DFT results

monoclinic F$_{6}$In$_{2}$Zr (C2/m, No. 12) | DFT (PBEsol) | unit cell dimension a: 7.020 Å | lattice parameter b: 7.730 Å
orthorhombic Ge$_{2}$Mn (Fmmm, No. 69) | DFT-LDA | total magnetic moment per atom: 0.32 μ_B/atom
YB2C2 (I4/mcm), Ta substituting for Y, 1 in 8 | WC (remark: doubtful: it includes the strain energy of another functional's geometry) | energy of substitution: 3.65 eV
orthorhombic Cu$_{13}$Pd$_{3}$ (Amm2, No. 38), Va$_{\mathrm{Pd}}^{0}$ center (next to 11 Cu and 1 Pd), 32-atom host supercell, Pd-rich regime | DFT (r2SCAN) | E$_{form}$: 1.69 eV
trigonal Si$_{2}$Ta (P3$_{2}$12, No. 153), Na$_{\mathrm{Ta}}$ center, site fraction 1/9 | DFT (PBEsol) | energy of substitution: 3.91 eV
cubic W (Pm-3n, No. 223), (311) face, 5.9 Å thin film | hybrid DFT (HSE06) (remark: doubtful: it includes the strain energy of another functional's geometry) | specific surface energy: 4.03 J m⁻² [expt.: W (Im-3m): mean surface energy 2.8 J/m² (crystal-vapor)]
rhombohedral CdHg$_{3}$Te$_{5}$Zn (R3m, No. 160), (11-20) face, 9.1 Å thin film | hybrid DFT (HSE06) | calculated E$_{g}$: 1.63 eV
tetragonal AuFe$_{2}$Hf$_{5}$ (I4/mcm, No. 140), Va$_{\mathrm{Au}}^{0}$ center, cell size N$_{atoms}$ = 32 | DFT (r2SCAN) | mean outward displacement of first-shell atoms from the defect site: -0.004 Å | maximum host-atom displacement: 0.107 Å
monoclinic Ag$_{3}$Au$_{4}$Sn$_{2}$ (C2/m, No. 12) | DFT (PBEsol) | B$_{0}$: 117 GPa
CoNiPtCu4 (C2/c) | MACE-MPA-0 (machine-learned potential) | V/N: 12.3 Å^3/atom
UAsS (I4/mmm), (100) surface, 7.6 Å film | DFT (PBEsol) | specific surface energy: 1.07 J m⁻²
FeGeO$_{3}$ clinopyroxene, (110) face, 13.0 Å thin film | DFT (PBEsol) | total magnetic moment per atom: 0.80 μ_B/atom
tetragonal Al$_{2}$MoW (P4mm, No. 99) | hybrid DFT (HSE06) | mean density of states in a window of roughly ±0.2 eV centred on E$_{F}$: 0.320 states/eV per atom | average band velocity magnitude at E$_{F}$: 5.909 10⁵ m/s
tetragonal CoFeMnPd (P4mm, No. 99), (110) face, 5.8 Å thin film | PET-OMat-S (machine-learned potential) | specific surface energy: 1.76 J m⁻²
RuTi$_{3}$Zn$_{2}$, slab cut parallel to the (101) plane, around 9 Å thick, {310} surface in the parent cubic setting | BEEF-vdW | mean density of states in a window of roughly ±0.2 eV centred on E$_{F}$: 0.905 states/eV per atom
rhombohedral NS$_{3}$Se$_{3}$Y$_{8}$ (R-3m, No. 166), Va$_{\mathrm{S}}^{0}$ center, cell size N$_{atoms}$ = 30 | DFT-LDA | mean density of states in a window of roughly ±0.4 eV centred on E$_{F}$: 0.458 states/eV per atom